Computed values

We ran WC on In4Ga2AlP7 (No. 160) (remark: doubtful: it includes the strain energy of another functional's geometry) and found that its formation energy is -0.28 eV per atom. When ordered NiGe0.5Si0.5 (No. 129) is calculated with PBEsol, the formation energy is -0.39 eV per atom. When Be2Zn3SSe4 (I-4m2) is calculated with LDA (remark: doubtful: it includes the strain energy of another functional's geometry), the formation energy is -0.74 eV per atom. When W3VS8 (No. 187) is calculated with rSCAN (remark: doubtful: it includes the strain energy of another functional's geometry), the formation energy is -0.98 eV per atom. When Ga2AlSb3 (No. 8) is calculated with r²SCAN, the formation energy is -0.23 eV per atom. When ordered AuAl0.5Ga0.5Se2 (No. 23) is calculated with PBEsol+D3, the formation energy is -0.38 eV per atom. When TlInAl2Po4 (No. 124) is calculated with rSCAN (remark: doubtful: it includes the strain energy of another functional's geometry), the formation energy is -0.31 eV per atom. We ran PBEsol+D3 on BaSi7P10 (P1) (remark: doubtful: it includes the strain energy of another functional's geometry) and found that its formation energy is -0.33 eV per atom. When Hf3PdCoPtAl3 (P-6) is calculated with BEEF-vdW, the formation energy is -0.75 eV per atom. When CsLiHgF6 (No. 163) is calculated with LDA (remark: doubtful: it includes the strain energy of another functional's geometry), the formation energy is -2.01 eV per atom. When CaIn2SrCl6 (R3) is calculated with r²SCAN, the formation energy is -2.02 eV per atom. We ran HSE06 on Sc3Fe2Au (No. 123) and found that its formation energy is -0.06 eV per atom. We ran PBEsol on Ge4SSeTe2 (R3m) (R3m order with 30% unlike pairs) and found that its formation energy is -0.16 eV per atom. When WNi7 (No. 139) is calculated with PBEsol, the formation energy is -0.05 eV per atom. When Fe2Mo (No. 194) is calculated with LDA (remark: doubtful: it includes the strain energy of another functional's geometry), the formation energy is -0.12 eV per atom. When ordered BaI1.5Br0.5 (No. 164) is calculated with r²SCAN, the formation energy is -2.19 eV per atom.